With DFT-r2SCAN, we obtain for Ta2Be3Ge in P63/mmc a magnetic moment of 0.00 μB/atom.

With DFT-r2SCAN, we obtain for orthorhombic Ti<sub>2</sub>Ni<sub>8</sub>IrPtAl<sub>4</sub> in Cmm2 a magnetic moment of 0.00 μB/atom.